compound; symmetry; case; method; remark; ¹⁷O A-tensor eigenvalue of smallest magnitude [MHz]; ¹⁷O A-tensor eigenvalue of intermediate magnitude [MHz]; largest-magnitude principal value of the ¹⁷O hyperfine tensor [MHz]; core spin-polarisation contribution to A_iso(¹⁷O) [MHz]
cubic Y2O3; -; zirconium–zirconium defect pair (ZrY–ZrY), charge -1, spin 1/2, on the Y site with 6 O at a mean 2.28 Å and the Y site with 6 O at a mean 2.28 Å, about C1 symmetry, nucleus: O with 4 Y at 2.24 to 2.34 Å, 4.05 Å from the atom with the most spin; HSE06; -; -7.51; -7.63; -14.3; 1.49
wurtzite ZnO; P63mc; S on O's site, charge +1, spin 1/2, about C1 symmetry, nucleus: O with 4 Zn at 1.94 to 1.99 Å, 3.28 Å from the atom with the most spin; HSE06; "this charge is never the stable one; not fully relaxed; probably depends on the cell's size; sensitive to the k-mesh"; 3.23; 3.50; -16.3; 5.58